First-principles data

With HSE06 on r²SCAN geometries, we obtain for an O atom (bonded to 1 Ga and 2 Zn; 3.52 Å from the defect) at an O vacancy (charge 0; the missing O was bonded to 1 In, 1 Ga and 2 Zn; nearest metals Ga at 1.6 Å, In at 1.6 Å, Zn at 2.7 Å, Zn at 2.9 Å and Ga at 3.1 Å) in amorphous phase of In-Ga-Zn-O with 1:1:2 cation stoichiometry (remark: such values missed their lab check; a learned potential made the glass) an electric quadrupole coupling constant C_Q of the O-17 nucleus of 4.48 MHz.